Calculations on P in an interstitial position (Pᵢ) in 3C-SiC (No. 216) (charge state +1) with hybrid DFT (HSE06) (remark: from a small supercell, whose images affect the defect strongly) yield a d(P–Si) for the 4th nearest Si atom of 2.31 Å and a P–Si stretching force constant for the 4th nearest Si atom of 6.0 eV/Å².